{"formula": "Ti4Co5Ga", "sg": "P4/mmm, tetragonal", "xc": "DFT (r2SCAN)", "shear modulus [GPa]": 92.5, "Young's modulus [GPa]": 234, "Poisson ratio": 0.26, "density [g/cm³]": 7.10, "hydrostatic bulk modulus [GPa]": 164, "universal anisotropy index": 0.03}
{"formula": "Ba3FeSbO7", "sg": "I4mm, tetragonal", "xc": "r²SCAN+U", "shear modulus [GPa]": 56.4, "Young's modulus [GPa]": 143, "Poisson ratio": 0.27, "density [g/cm³]": 6.43, "hydrostatic bulk modulus [GPa]": 96.6, "universal anisotropy index": 0.64}
{"formula": "SrZrCu4Al2", "sg": "P-6m2", "xc": "DFT (r2SCAN)", "shear modulus [GPa]": 43.0, "Young's modulus [GPa]": 109, "Poisson ratio": 0.26, "density [g/cm³]": 5.66, "hydrostatic bulk modulus [GPa]": 72.5, "universal anisotropy index": 0.65}
{"formula": "Cr2Zn2Al7", "sg": "C2/m, monoclinic", "xc": "DFT (r2SCAN)", "shear modulus [GPa]": 65.8, "Young's modulus [GPa]": 160, "Poisson ratio": 0.22, "density [g/cm³]": 4.27, "hydrostatic bulk modulus [GPa]": 95.0, "universal anisotropy index": 0.18}
{"formula": "SmPtSi", "sg": "I41md, tetragonal", "xc": "DFT (r2SCAN)", "shear modulus [GPa]": 44.2, "Young's modulus [GPa]": 119, "Poisson ratio": 0.35, "density [g/cm³]": 9.96, "hydrostatic bulk modulus [GPa]": 126, "universal anisotropy index": 0.09}
{"formula": "Ca3AuSn3Ge2", "sg": "P-62m", "xc": "DFT (r2SCAN)", "shear modulus [GPa]": 10.4, "Young's modulus [GPa]": 29.4, "Poisson ratio": 0.41, "density [g/cm³]": 6.13, "hydrostatic bulk modulus [GPa]": 56.4, "universal anisotropy index": 11}
{"formula": "CoVO4", "sg": "Cmcm, orthorhombic", "xc": "r²SCAN+U", "shear modulus [GPa]": 73.4, "Young's modulus [GPa]": 183, "Poisson ratio": 0.25, "density [g/cm³]": 4.52, "hydrostatic bulk modulus [GPa]": 118, "universal anisotropy index": 0.31}
{"formula": "ScHfRuCu", "sg": "P4mm", "xc": "DFT (r2SCAN)", "shear modulus [GPa]": 64.2, "Young's modulus [GPa]": 167, "Poisson ratio": 0.30, "density [g/cm³]": 9.56, "hydrostatic bulk modulus [GPa]": 136, "universal anisotropy index": 0.08}